With DFT-r2SCAN, we obtain for the (0001) surface of ReCo3Ni2 (P-62m) (slab: large) an adsorption energy of H2O by r2SCAN of -0.75 eV, an adsorption energy of NH3 by r2SCAN of -1.27 eV and an adsorption energy of H2O less that of NH3 by r2SCAN of 0.53 eV. With r²SCAN+rVV10, we obtain for the (11-20) face of Ba₂Sr₂MgCdMo₂O₁₂ (R-3) a surface energy of 1.24 J/m2. Calculations on the zirconium nitride Zr₉N₁₀ (P6₃/mmc) with DFT-r2SCAN yield an energy of formation of -1.84 eV/atom. With DFT-r2SCAN, we obtain for RbGa2TiSbO8 (P42/m) (face: (1 2 2)) a mean surface energy of the equilibrium shape of 0.68 J/m², a share of the equilibrium shape on its main form of face of 72 %, a flatness of the equilibrium shape of 1, an elongation of the equilibrium shape of 1.87, a sphericity of the equilibrium shape of 0.83 and a formation energy of a 5 nm particle of -2.161 eV per atom. With DFT-r2SCAN, we obtain for TaCoGe (F-43m) a bulk modulus of 206 GPa. Calculations on Y2Te3 (Ia-3) with DFT-HSE06 yield a computed band gap of 1.84 eV. Calculations on MgAlBO₄ (I-4) with DFT-r2SCAN yield a computed band gap of 5.84 eV. Calculations on SrLaSnSbO₇ (Imma) (ion: O, by: vacancy, directions: 1) with r²SCAN (on a learned potential's structures, which DFT didn't relax again where its forces were small, with any size correction from that potential's own relaxations) (remark: here with no correction for the supercell's size) yield a migration barrier for O by vacancies along the easiest path of 1.66 eV.